Simulation summary

UPt [Cmcm], (001) surface, 7.9 Å film / DFT-LDA / E_vac − E_F 4.00 eV
MgTiIrGa [F-43m, cubic], (110) face, 6.6 Å film / r2SCAN meta-GGA / E_surf 1.72 J m⁻²
MgYCu [C2/m, monoclinic] / DFT (PBEsol) / DOS near E_F (about ±0.4 eV) 0.735 states/eV per atom
TiMoAl2 [Imm2] / r2SCAN+D3(BJ)-ATM / average band velocity magnitude at E_F 2.792 10⁵ m/s
NbNiAs, film with its surfaces parallel to the (100) planes, about 9 Å thick, with P for the outermost As / r2SCAN meta-GGA / DOS near E_F (about ±0.2 eV) 0.519 states/eV per atom
Ga3SeS2 [Cm, monoclinic] / r2SCAN meta-GGA (remark: doubtful: it includes the strain energy of another functional's geometry) / heat of formation -0.74 eV/atom
CaZn4Al2 [I4/mmm], neutral N interstitial, 28-atom cell / DFT (PBEsol) / DOS near E_F (about ±0.4 eV) 0.335 states/eV per atom
Ca3Ga2Ge2 [Immm, orthorhombic] / MACE-MPA-0 (machine-learned potential) / polycrystalline shear modulus in the Voigt-Reuss-Hill approximation 31.54 GPa / polycrystalline Young's modulus (Hill) 77.12 GPa / ν_VRH 0.223 / longitudinal sound speed in the polycrystalline material 4.728 km s⁻¹ / speed of sound (shear waves, polycrystal) 2.823 km s⁻¹ / Debye temperature (elastic) 321.3 K
Fe6Ge2P [P-62m, hexagonal], (10-10) face, 10.9 Å film / HSE06 hybrid DFT / DOS near E_F (about ±0.2 eV) 0.288 states/eV per atom / spin polarization around the Fermi energy 1.97 % / maximum atom-resolved spin moment 3.099 Bohr magnetons
MgCd4S3Te2 [I-4m2, tetragonal], (100) face, 8.6 Å film / HSE06 hybrid DFT / avg. NN distance r_NN 2.575 angstrom / geometric slab thickness excluding atomic radii 7.340 angstrom / minimum interatomic distance 2.488 angstrom
HfTi7C2N2 [Pmm2, orthorhombic], O incorporated on the N sublattice (O(N)) (next to 2 Hf and 4 Ti), 1 in 6 / HSE06 hybrid DFT / DOS near E_F (about ±0.4 eV) 0.386 states/eV per atom
MgTi5Ni6 [C2/m, monoclinic], Ag incorporated on the Ti sublattice (Ag(Ti)) (site 2 of 3), 1 in 10 / DFT (PBEsol) / DOS near E_F (about ±0.4 eV) 0.912 states/eV per atom